GaAl2B3As6 (P3m1, No. 156) / DFT-PBEsol / G_VRH: 56.94 GPa / Young's modulus (Voigt–Reuss–Hill average): 141.3 GPa / elastic modulus C11: 163.4 GPa / elastic modulus C12: 47.85 GPa / elastic modulus C13: 39.88 GPa / elastic modulus C33: 243.9 GPa
Nb5Co11 (P4mm, No. 99) / MACE-MPA-0 (machine-learned potential) / G_VRH: 75.96 GPa / Young's modulus (Voigt–Reuss–Hill average): 203.2 GPa / elastic modulus C11: 265.2 GPa / elastic modulus C12: 178.0 GPa / elastic modulus C13: 179.5 GPa / elastic modulus C33: 273.6 GPa